DFT results

[r2SCAN] InGaZnO₄ in a low-density amorphous state at 4.75 g/cm³, 10 O atoms (those within 4 Å of the defect) at an O vacancy holding one H (charge -1; as H on metal; the missing O was bonded to 2 In and 1 Zn; nearest metals Zn at 1.8 Å, In at 2.3 Å, In at 2.3 Å, Ga at 3.2 Å and Ga at 3.7 Å) (remark: not checked against measurements; a learned potential made the glass; metals trap two of the electrons, and in HSE06 such forms are almost never as stable as charge +1; without the cell's charged background, about 0.2 eV higher per unit of positive charge): mean O 1s binding energy shift in the initial-state approximation, relative to the same atoms without the defect = -0.12 eV